DFT results

alpha-quartz SiO2 (P3221), N_i, lowest-energy configuration for each charge state; r2SCAN meta-GGA (remark: not checked against measurements); relaxation volume (charge +1, Fermi level at the valence band top) 8.4 Å³; relaxation volume (charge +1, Fermi level at the conduction band bottom) 23.4 Å³; slope of the formation energy with tensile biaxial strain in the (001) plane (charge +1, Fermi level at the valence band top) -28 meV/%; slope of the formation energy with tensile strain under uniaxial stress along [100] (charge +1, Fermi level at the valence band top, minimum over orientations) -24 meV/%; slope of the formation energy with tensile strain under uniaxial stress along [100] (charge +1, Fermi level at the valence band top, maximum over orientations) 1 meV/%
rutile GeO2, Ga_Ge, lowest-energy configuration for each charge state; HSEsol (remark: not checked against measurements); relaxation volume (charge -1, Fermi level at the valence band top) 3.0 Å³; relaxation volume (charge -1, Fermi level at the conduction band bottom) -5.3 Å³; slope of the formation energy with tensile biaxial strain in the (001) plane (charge -1, Fermi level at the valence band top) -60 meV/%; slope of the formation energy with tensile strain under uniaxial stress along [100] (charge -1, Fermi level at the valence band top) -16 meV/%
monoclinic HfO2 (P21/c), W on Hf's site next to a vacancy of Hf, in its lowest form at each charge; DD-r2SCAN (remark: not checked against measurements); relaxation volume (charge -2, Fermi level at the valence band top) 1.3 Å³; relaxation volume (charge -2, Fermi level at the conduction band bottom) -1.2 Å³; slope of the formation energy with tensile biaxial strain in the (001) plane (charge -2, Fermi level at the valence band top) -77 meV/%; slope of the formation energy with tensile strain under uniaxial stress along [100] (charge -2, Fermi level at the valence band top) -109 meV/%
cubic gallium arsenide (GaAs) (F-43m), As substituting for Ga at the (110) antiphase boundary, laterally displaced from the ideal structure, net charge 0 e (e > 0); r2SCAN (VASP); relaxation volume (far from the fault) 11.0 Å³
rock-salt TiC, B_i, in the lowest-energy configuration along its migration path; RPBE (remark: not checked against measurements); relaxation volume 7.1 Å³
diamond cubic Si (Fd-3m), interstitial C next to interstitial N, in its lowest form at each charge; r2SCAN meta-GGA; relaxation volume (charge -1, Fermi level at the valence band top) 15.3 Å³; relaxation volume (charge -1, Fermi level at the conduction band bottom) 18.1 Å³; slope of the formation energy with tensile biaxial strain in the (001) plane (charge -1, Fermi level at the valence band top, minimum over orientations) -223 meV/%; slope of the formation energy with tensile biaxial strain in the (001) plane (charge -1, Fermi level at the valence band top, maximum over orientations) 94 meV/%; slope of the formation energy with tensile strain under uniaxial stress along [110] (charge -1, Fermi level at the valence band top, minimum over orientations) -174 meV/%; slope of the formation energy with tensile strain under uniaxial stress along [110] (charge -1, Fermi level at the valence band top, maximum over orientations) 56 meV/%
wurtzite GaN, Rh_i, lowest-energy configuration for each charge state; HSE06 hybrid DFT (remark: not checked against measurements); relaxation volume (charge +1, Fermi level at the valence band top) 16.6 Å³; relaxation volume (charge +1, Fermi level at the conduction band bottom) 22.7 Å³; slope of the formation energy with tensile biaxial strain in the (001) plane (charge +1, Fermi level at the valence band top) -396 meV/%; slope of the formation energy with tensile strain under uniaxial stress along [100] (charge +1, Fermi level at the valence band top) -134 meV/%
β-Si3N4 (P63/m), Si on N's site next to a vacancy of N, in its lowest form at each charge; HSE06 hybrid DFT (remark: not checked against measurements); relaxation volume (charge -2, Fermi level at the valence band top) 10.5 Å³; relaxation volume (charge -2, Fermi level at the conduction band bottom) 6.1 Å³; slope of the formation energy with tensile biaxial strain in the (001) plane (charge -2, Fermi level at the valence band top) -101 meV/%; slope of the formation energy with tensile strain under uniaxial stress along [100] (charge -2, Fermi level at the valence band top, minimum over orientations) -147 meV/%; slope of the formation energy with tensile strain under uniaxial stress along [100] (charge -2, Fermi level at the valence band top, maximum over orientations) 136 meV/%
alpha-Al2O3 (R-3c), H_i–V_O, lowest-energy configuration for each charge state; r2SCAN meta-GGA (remark: not checked against measurements); relaxation volume (charge -3, Fermi level at the valence band top) 15.9 Å³; relaxation volume (charge -3, Fermi level at the conduction band bottom) -8.0 Å³; slope of the formation energy with tensile biaxial strain in the (001) plane (charge -3, Fermi level at the valence band top) -688 meV/%; slope of the formation energy with tensile strain under uniaxial stress along [100] (charge -3, Fermi level at the valence band top, minimum over orientations) -385 meV/%; slope of the formation energy with tensile strain under uniaxial stress along [100] (charge -3, Fermi level at the valence band top, maximum over orientations) -71 meV/%
alpha-Ti (P63/mmc), Mn_Ti; DFT (PBEsol) (remark: this method missed its lab check); relaxation volume -5.0 Å³; slope of the formation energy with tensile biaxial strain in the (001) plane 40 meV/%; slope of the formation energy with tensile strain under uniaxial stress along [100] 11 meV/%
tetragonal rutile SnO2, H_i–In_Sn, lowest-energy configuration for each charge state; DD-r2SCAN (remark: not checked against measurements); relaxation volume (charge 0) 5.9 Å³; slope of the formation energy with tensile biaxial strain in the (001) plane (charge 0) -109 meV/%; slope of the formation energy with tensile strain under uniaxial stress along [100] (charge 0, minimum over orientations) -48 meV/%; slope of the formation energy with tensile strain under uniaxial stress along [100] (charge 0, maximum over orientations) 4 meV/%
4H-SiC (P63mc), N on C's site next to interstitial O, in its lowest form at each charge; r2SCAN meta-GGA (remark: not checked against measurements); relaxation volume (charge +1, Fermi level at the valence band top) 7.1 Å³; relaxation volume (charge +1, Fermi level at the conduction band bottom) 7.5 Å³; slope of the formation energy with tensile biaxial strain in the (001) plane (charge +1, Fermi level at the valence band top) -330 meV/%; slope of the formation energy with tensile strain under uniaxial stress along [100] (charge +1, Fermi level at the valence band top, minimum over orientations) -204 meV/%; slope of the formation energy with tensile strain under uniaxial stress along [100] (charge +1, Fermi level at the valence band top, maximum over orientations) 13 meV/%
InGaZnO4 (P2/m), W on In's site next to Zn on Ga's site, with its cations ordered, in its lowest form at each charge; r2SCAN meta-GGA (remark: not checked against measurements); relaxation volume (charge +1, Fermi level at the valence band top) 3.3 Å³; relaxation volume (charge +1, Fermi level at the conduction band bottom) 6.5 Å³
c-In2O3, Ge_In, lowest-energy configuration for each charge state; r2SCAN meta-GGA (remark: not checked against measurements); relaxation volume (charge +1, Fermi level at the valence band top) -10.2 Å³; relaxation volume (charge +1, Fermi level at the conduction band bottom) -4.8 Å³; slope of the formation energy with tensile biaxial strain in the (001) plane (charge +1, Fermi level at the valence band top) 108 meV/%; slope of the formation energy with tensile strain under uniaxial stress along [110] (charge +1, Fermi level at the valence band top, minimum over orientations) 19 meV/%; slope of the formation energy with tensile strain under uniaxial stress along [110] (charge +1, Fermi level at the valence band top, maximum over orientations) 54 meV/%
zinc-blende InP (F-43m), V_In–B_In, in the lowest-energy configuration along its migration path; DFT (PBEsol) (remark: the same calculation in r2SCAN missed its lab check); relaxation volume (charge -3, Fermi level at the valence band top) -60.1 Å³; relaxation volume (charge -3, Fermi level at the conduction band bottom) -98.7 Å³
β-Ga2O3 (C2/m), interstitial B, in the lowest form on its migration path; DFT (PBEsol) (remark: a rival form or path lies close; not checked against measurements); relaxation volume (charge +3, Fermi level at the valence band top) 8.2 Å³; relaxation volume (charge +3, Fermi level at the conduction band bottom) 30.1 Å³